First-principles data

Task: estimate the HSE06 result for AlLa3O (Pm-3m, No. 221) (remark: doubtful: it includes the strain energy of another functional's geometry).
Answer: formation energy -1.4 eV per atom

Q: What does HSE06 give for AlGa2PAs2 (P3m1, No. 156) (remark: doubtful: it includes the strain energy of another functional's geometry)?
A: The formation energy is -0.5 eV per atom.

Q: What does optB88-vdW give for Au4AgSn3 (Pmm2) (remark: doubtful: it relaxed to a cell whose proportions differ from the given one's by over 8%)?
A: The formation energy is 0.0 eV per atom.

Q: What does SCAN+rVV10 give for PdAuTi6 (Pm-3, No. 200)?
A: The formation energy is -0.5 eV per atom.

Task: estimate the MACE-MPA-0 (machine-learned potential) result for In2Ga3P3TeSe2 (Pmm2).
Answer: formation energy -0.4 eV per atom

Q: What does PBEsol give for CGe7 (Pmm2, No. 25)?
A: The formation energy is 0.3 eV per atom.

Q: What does r²SCAN give for Cs2SiH6 (Fm-3m, No. 225)?
A: The formation energy is -0.3 eV per atom.

Task: estimate the TPSS result for ordered Hf0.5Zr0.5Ge (R-3m, No. 166).
Answer: formation energy -0.7 eV per atom

Q: What does HSE06 give for VRuNi2 (P4/mmm)?
A: The formation energy is -0.1 eV per atom.

Task: estimate the r2SCAN+SOC result for TaNb2C3 (Immm, No. 71).
Answer: formation energy -0.7 eV per atom

Q: What does PBEsol give for tetragonal HfSrO3?
A: The formation energy is -3.4 eV per atom.
As measured, HfSrO3 (monoclinic) has a formation enthalpy of -1783.6 kJ/mol (298 K).

Task: estimate the PET-OMat-S (machine-learned potential) result for AuRh2Ge (P4/mmm, No. 123).
Answer: formation energy -0.1 eV per atom

Task: estimate the r2SCAN+SOC result for GaIn3N3Sb (Pmm2, No. 25).
Answer: formation energy 0.0 eV per atom

Task: estimate the r²SCAN result for BiCa4TeSBr (I-4m2, No. 119).
Answer: formation energy -1.8 eV per atom

Task: estimate the r2SCAN+D3(BJ) result for YLiS2 (I4_1/amd, No. 141).
Answer: formation energy -2.2 eV per atom

Task: estimate the PET-OMAD-S (machine-learned potential) result for BiScS3 (R3c, No. 161).
Answer: formation energy -1.1 eV per atom

Task: estimate the HSE06 result for AlGa2As2Sb5 (R3m, No. 160).
Answer: formation energy 0.0 eV per atom

Task: estimate the RPA@r2SCAN result for Si3N (P6322).
Answer: formation energy 0.9 eV per atom

Q: What does MACE-MPA-0 (machine-learned potential) give for InFe2Nb (Fm-3m, No. 225)?
A: The formation energy is 0.0 eV per atom.

Task: estimate the HSE06 result for SiGe3 (Cmcm) (remark: doubtful: it includes the strain energy of another functional's geometry).
Answer: formation energy 0.0 eV per atom

Q: What does RPA@r2SCAN give for ZnCu2SiO4 (C2/m, No. 12)?
A: The formation energy is -1.7 eV per atom.

Task: estimate the optB88-vdW result for HgSnAsSb (R3m).
Answer: formation energy 0.1 eV per atom

Q: What does MACE-MPA-0 (machine-learned potential) give for Zn3Pd2Sc (P4mm, No. 99)?
A: The formation energy is -0.5 eV per atom.

Q: What does PBEsol give for MgBaPH (P3m1, No. 156)?
A: The formation energy is -0.8 eV per atom.

Q: What does SCAN give for LiHfNO (Pmmn) (remark: doubtful: it includes the strain energy of another functional's geometry)?
A: The formation energy is -2.5 eV per atom.

Task: estimate the MACE-MPA-0 (machine-learned potential) result for Sn2CdBeSbAs3 (Cm, No. 8).
Answer: formation energy -0.1 eV per atom

Task: estimate the MS2 result for Cu4SnPbTe6 (Cm) (remark: doubtful: it includes the strain energy of another functional's geometry).
Answer: formation energy -0.1 eV per atom

Q: What does r²SCAN give for VNbTa2N4 (P4mm, No. 99) (remark: not the ground state; doubtful)?
A: The formation energy is -1.1 eV per atom.

Task: estimate the PBEsol result for Zr4N (Pm-3m, No. 221).
Answer: formation energy -0.8 eV per atom

Task: estimate the r2SCAN+rVV10 result for Cu2BeSiTe4 (I-42m, No. 121).
Answer: formation energy -0.2 eV per atom

Q: What does HSE06 give for RhPtSi (F-43m, No. 216)?
A: The formation energy is -1.0 eV per atom.

Task: estimate the HSE06 result for NbRhCo4 (F-43m).
Answer: formation energy -0.2 eV per atom